When monoclinic FeRuS4 in P2/m, No. 10 (+1% biaxial strain in the (010) plane) is calculated with DFT-PBEsol (remark: doubtful), the static dielectric constant is 25.3.
When hexagonal AlInO3 in P63/mmc, No. 194 is calculated with DFT-PBE, the static dielectric constant is 10.7.
When ferroelectric orthorhombic hafnium oxide (+1% uniaxial strain along [100]) is calculated with DFT-PBEsol, the static dielectric constant is 21.7. As measured, HfO2 (orthorhombic ferroelectric, Pca21) has a static permittivity of 30 (approximate value, polycrystalline film).
When rock-salt CsCl in Fm-3m is calculated with RPBE, the static dielectric constant is 7.8. In experiments on CsCl (Pm-3m), the static permittivity is 7.2 (table mostly at 300 K).
We ran DFT-PBEsol on ilmenite magnesium titanate and found that its static dielectric constant is 18.8. Experiment gives MgTiO3 (R-3) a static permittivity of 17 (ceramic, at 5 GHz).
When cubic CsBr (cesium bromide) in Fm-3m, No. 225 (on the lattice of CsI) is calculated with DFT (LDA), the static dielectric constant is 8.5. Experiment gives unstrained CsBr (Pm-3m) a static permittivity of 6.7.
When orthorhombic ZrO2 (zirconia) in Pca21, No. 29 (+0.8% uniaxial strain along [001]) is calculated with DFT-PBE, the static dielectric constant is 29.3. Measurements on ZrO2 (phase not stated) find a static permittivity of 25 (gate dielectric).
When tetragonal ZrOS in P4/nmm is calculated with DFT-PBE (remark: doubtful), the static dielectric constant is 23.1.
We ran DFT-PBE on rhombohedral Li2GeTeO6 in R3, No. 146 and found that its static dielectric constant is 16.3.
When tetragonal LiOH (lithium hydroxide) in P4/nmm, No. 129 (+2% biaxial strain in the (001) plane) is calculated with PBE+D3(BJ), the static dielectric constant is 7.1.
We ran DFT-PBEsol on 2H-zinc selenide (remark: doubtful) and found that its static dielectric constant is 10.0. In the lab, ZnSe (cubic, F-43m) shows a static permittivity of 9.1 (300 K).
When tetragonal LaCuOTe (lanthanum copper oxytelluride) in P4/nmm, No. 129 is calculated with DFT-PBE (remark: doubtful), the static dielectric constant is 23.2.